Calculated properties

GaN (wurtzite), Zn content 12.5% and Si content 12.5% of cation sites (relaxed lattice parameters and positions (zero stress), one Ga36Zn6Si6N48 SQS, no configurational averaging) was studied in LDA (remark: not checked against measurements), where its lattice parameter a equals 3.131 Å and its lattice constant c equals 5.109 Å. N incorporated on the O sublattice (N_O) in wurtzite ZnO [P63mc] (charge 0, spin 1/2, about Cs symmetry, nucleus: Zn with 3 O at 1.95 to 1.99 Å and 1 N at 1.98 Å, 1.98 Å from the atom with the most spin, mean of 2 alike) was studied in PBEsol on HSE06 geometries (remark: its structure isn't quite that of the measured centre; the isotropic part lacks core polarization), where its isotropic part of the zinc-67 hyperfine coupling equals -3.62 MHz and its axial hyperfine parameter b(⁶⁷Zn) (where A∥ = a + 2b) equals 5.48 MHz. Within RPA@PBEsol//r2SCAN+rVV10, H2O on chlorinated rutile TiO2(110) (2.6 terminal Cl and 2.6 bridging Cl per nm²) (not dissociated, surface concentration 0.87E14 cm-2) (remark: not checked against measurements; depends on the slab's thickness) is found to have an adsorption energy (negative if bound) of -1.10 eV. Within transition-state theory with Eckart tunneling on ωB97M-V//ωB97X-D3(BJ), the gas-phase silylation reaction SiCl4 + SiHCl3 → Si2Cl6 + HCl (remark: not checked against measurements) is found to have a base-10 logarithm of the high-pressure-limit probability of reaction per collision at 100 °C of -46.6, a base-10 logarithm of the high-pressure-limit probability of reaction per collision at 200 °C of -37.8, a base-10 logarithm of the high-pressure-limit probability of reaction per collision at 300 °C of -32.1 and a base-10 logarithm of the high-pressure-limit probability of reaction per collision at 400 °C of -28.0.